Computed values

HSE gives La8LuSc5Al2O24 in P-1, triclinic a calculated band gap of 5.93 eV.
r2SCAN+rVV10 predicts that Sc7InSn4Se16 in R3m, rhombohedral has a magnetic moment of 0.00 μB per atom.
r2SCAN+rVV10 predicts that BiScTe3 in R3m has a volume of 32.4 Å³ per atom.
HSE gives CaPo in Fm-3m a magnetic moment of 0.00 μB per atom.
r²SCAN gives VMn2Co3Ge2Si in Amm2, orthorhombic a density of 7.41 g/cm³, an energy above competing phases of 23 meV/atom, a cohesive energy of 4.55 eV/atom and a states at Fermi level of 0.20 per eV per atom.
r2SCAN+rVV10 predicts that CdZnSe2 in I-42d, tetragonal has a density of 5.53 g/cm³, an energy above competing phases of 4 meV/atom and a cohesive energy of 2.88 eV/atom.
r²SCAN predicts that BeB2O4 in P21/m has a magnetic moment of 0.00 μB per atom.
the Bethe-Salpeter equation for an X-ray absorption spectrum (on r2SCAN's bands) predicts that YScO2(O2) in Cm, monoclinic (remark: at one of O's 4 sites) has a cross-section at the first peak of the O K edge by the Bethe-Salpeter equation of 1.64 Mb.
r²SCAN gives NaCd2AlTe4 in I-42m, tetragonal a calculated band gap of 1.66 eV.
HSE gives Sr3V3Mo4S14F3 in P-6, hexagonal a calculated least direct gap of 1.59 eV.
r²SCAN gives ZnSbAsO6 in P4_2nm, tetragonal a shear modulus of 105 GPa and a Young's modulus of 268 GPa.
r²SCAN predicts that CaScB3O7 in Cmm2, orthorhombic has a bulk modulus of 204 GPa.
Boltzmann equation in PET-MAD, on a structure that the potential relaxed and DFT didn't predicts that lanthanum arsenate in I4_1/amd, tetragonal (temperature: 300) has a mean lattice thermal conductivity at 300 K by the Boltzmann equation in a learned potential of 8.92 W/(m K), a lattice thermal conductivity in its best direction at 300 K by the Boltzmann equation in a learned potential of 12.26 W/(m K), a lattice thermal conductivity in its worst direction at 300 K by the Boltzmann equation in a learned potential of 7.24 W/(m K), a ratio of the best direction's lattice thermal conductivity to the worst's at 300 K by the Boltzmann equation in a learned potential of 1.69, a mean lattice thermal conductivity with one isotope of each element at 300 K by the Boltzmann equation in a learned potential of 8.93 W/(m K) and a mean width of the phonons, as a share of their frequency, at 300 K by the Boltzmann equation in a learned potential of 1.33 %.
Boltzmann equation in r2SCAN+U gives silver titanate in P6_3, hexagonal a share of the lattice thermal conductivity that is tunnelling between modes at 300 K by the Boltzmann equation in r2SCAN+U of 24.78 %, a ratio of the best direction's lattice thermal conductivity to the worst's at 300 K by the Boltzmann equation in r2SCAN+U of 1.08, a lattice thermal conductivity in its worst direction at 300 K by the Boltzmann equation in r2SCAN+U of 1.88 W/(m K), a mean width of the phonons, as a share of their frequency, at 300 K by the Boltzmann equation in r2SCAN+U of 3.48 % and a mean lattice thermal conductivity in r2SCAN+U at 300 K of 1.98 W/(m K).
HSE06+D3 predicts that magnesium hydride in Cmce, orthorhombic has a formation energy of -0.17 eV per atom. Experiment gives MgH2 (rutile, P42/mnm) a formation enthalpy of -75.3 kJ/mol.
r2SCAN+U gives Cs2TlCuO2 in C2/c a shear modulus of 8 GPa and a Young's modulus of 21 GPa.
r²SCAN gives CoNi4Be8 in I-42m, tetragonal a shear modulus of 86 GPa and a Young's modulus of 220 GPa.
r²SCAN gives CaHfZrN3 in P-3m1 a least plasma energy over polarisations of 2.33 eV, a ratio of the second-greatest to the greatest of the three principal plasma energies of 1, a share of sunlight that a flat surface absorbs of 52 %, a transmittance of daylight through a film 200 nm thick of 10 %, a plasmonic quality −ε1/ε2 at 555 nm of 0.00 and a reflectance at 555 nm of 12 %.
r2SCAN+rVV10 gives Te2Se in P3_1, trigonal a magnetic moment of 0.00 μB per atom.
r²SCAN gives Ti11N20 in P4/mmm, tetragonal a bulk modulus of 168 GPa.
r²SCAN predicts that Y3Zr9Pt9Au3Sb14As2 in R3, rhombohedral has a calculated Kane energy of the transition across the least direct gap of 0.38 eV.
Boltzmann equation in PET-MAD, on a structure that the potential relaxed and DFT didn't predicts that LiScMg2Sn2 in P-4m2, tetragonal (temperature: 300, grain: 50) has a share of the lattice thermal conductivity that is tunnelling between modes at 300 K by the Boltzmann equation in a learned potential of 1.30 %, a share of the heat-carrying phonons' scattering that is by four-phonon collisions at 300 K by the Boltzmann equation in a learned potential of 5.9 %, a free path beyond which half of the heat is carried at 300 K by the Boltzmann equation in a learned potential of 93.2 nm, a lattice thermal conductivity along a at 300 K by the Boltzmann equation in a learned potential of 6.28 W/(m K), a lattice thermal conductivity along b at 300 K by the Boltzmann equation in a learned potential of 6.28 W/(m K) and a lattice thermal conductivity along c at 300 K by the Boltzmann equation in a learned potential of 6.08 W/(m K).
r2SCAN+rVV10 gives a (0001)-oriented gallium(III) sulfide surface in R-3m, rhombohedral an ionization energy of 6.87 eV.
HSE gives MgGaAlO4 in P4_122, tetragonal a lattice thermal conductivity along a at 600 K by the Boltzmann equation in HSE06 of 15.99 W/(m K), a lattice thermal conductivity along b at 600 K by the Boltzmann equation in HSE06 of 15.99 W/(m K), a lattice thermal conductivity along c at 600 K by the Boltzmann equation in HSE06 of 16.53 W/(m K), a free path beyond which half of the heat is carried at 600 K by the Boltzmann equation in HSE06 of 56.4 nm, a mean lattice thermal conductivity with one isotope of each element at 600 K by the Boltzmann equation in HSE06 of 16.31 W/(m K) and a share of the heat-carrying phonons' scattering that is by four-phonon collisions at 600 K by the Boltzmann equation in HSE06 of 4.1 %.